| formula | functional | remark | log10(k_1/s⁻¹), forward step, T = 200 °C | log10(k_1/s⁻¹), forward step, T = 300 °C | log10(k_1/s⁻¹), forward step, T = 400 °C | log10 of the fraction of gas-phase collisions with the surface that lead to reaction at 300 °C |
|---|---|---|---|---|---|---|
| dissociation of adsorbed WOF₂ into WF₂* and O* on Si-terminated t-WSi₂(112) (tetragonal) | harmonic transition-state theory on r2SCAN+rVV10//rev-vdW-DF2 | the same calculation in rev-vdW-DF2 missed its lab check on barriers | 1.6 | 3.6 | 5.0 | 0.0 |